Simulation summary

At the PET-MAD-S 1.6 (machine-learned potential) level, In8N7As (Cm) shows a lowest optical-branch frequency at the BZ center (negative for an imaginary mode) of 46.34 cm-1.
According to GGA-PBEsol, monoclinic Mg₄TiSnO₈ (P2/m) has a lowest optical-branch frequency at the BZ center (negative for an imaginary mode) of -99.73 cm-1, a mean electronic dielectric constant ε_∞ of 3.996 and a polarization-averaged long-wavelength refractive index of 1.999.
At the LDA level, rhombohedral Sb₂Te₃ (antimony telluride) (R3̄m) (+1.5% uniaxial strain along [11-20], other dimensions held) shows a lowest optical-branch frequency at the BZ center (negative for an imaginary mode) of 50.43 cm-1.
According to GFN1-xTB (tight binding), rhombohedral Ge₃Si (R3m) (-2% biaxial strain in the (10-10) plane) has a lowest optical-branch frequency at the BZ center (negative for an imaginary mode) of 51.92 cm-1.
According to PET-OMat-S (machine-learned potential), orthorhombic Cu₃PAs (Pmm2) has a lowest optical-branch frequency at the BZ center (negative for an imaginary mode) of 75.56 cm-1.
According to GGA-PBEsol, orthorhombic NbMo (Cmmm) (+3% biaxial strain in the (100) plane, other dimensions held) has a lowest optical-branch frequency at the BZ center (negative for an imaginary mode) of 181.7 cm-1.
According to PET-OMat-S (machine-learned potential), Hg7S6Se (Imm2) has a lowest optical-branch frequency at the BZ center (negative for an imaginary mode) of 20.18 cm-1.
At the GGA-PBEsol level, tetragonal In₃AsSb₂ (I4̄m2) shows a lowest optical-branch frequency at the BZ center (negative for an imaginary mode) of 35.53 cm-1.
At the GGA-PBEsol level, orthorhombic GeSiO₄ (Cmmm) (on the lattice of SnSiO4) shows a lowest optical-branch frequency at the BZ center (negative for an imaginary mode) of 167.7 cm-1.
At the SevenNet-l3i5 (machine-learned potential) level, tetragonal Ag₂BC₂ (I4/mmm) shows a lowest optical-branch frequency at the BZ center (negative for an imaginary mode) of 35.53 cm-1.
According to PET-OMat-S (machine-learned potential), cuprite (cuprous oxide) (+3% uniaxial strain along [111]) has a lowest optical-branch frequency at the BZ center (negative for an imaginary mode) of 65.34 cm-1.
According to PET-OMAD-S (machine-learned potential), a 2D sheet of SnSb₂S₂Te₂ has a lowest optical-branch frequency at the BZ center (negative for an imaginary mode) of 24.60 cm-1.